Task: estimate the HSE06 result for N on O's site next to N on O's site in monoclinic HfO2 (P21/c) (charge +2, spin 1, on the O site with 3 Hf at a mean 2.08 Å and the O site with 3 Hf at a mean 2.08 Å, about C1 symmetry, nucleus: O with 3 Hf at 2.06 to 2.11 Å, 2.66 Å from the atom with the most spin, mean of 2 alike).
Answer: ¹⁷O principal hyperfine coupling constant (smallest in magnitude) -2.09 MHz, principal component of A(¹⁷O) with the second-largest magnitude -2.15 MHz, ¹⁷O principal hyperfine coupling constant (largest in magnitude) -8.59 MHz and core-polarisation term of the isotropic ¹⁷O HFCC 1.56 MHz

Q: What does HSE06 give for the aluminum-hydrogen pair (Al_Si–H_i) in α-quartz silicon(IV) oxide (P3221) (charge -1, spin 1/2, about C1 symmetry, nucleus: O with 2 Si at 1.60 to 1.61 Å, 2.34 Å from the atom with the most spin) (remark: this charge is never the stable one)?
A: The ¹⁷O principal hyperfine coupling constant (smallest in magnitude) is -26.2 MHz, the principal component of A(¹⁷O) with the second-largest magnitude is -26.3 MHz, the ¹⁷O principal hyperfine coupling constant (largest in magnitude) is -38.6 MHz and the core-polarisation term of the isotropic ¹⁷O HFCC is 2.54 MHz.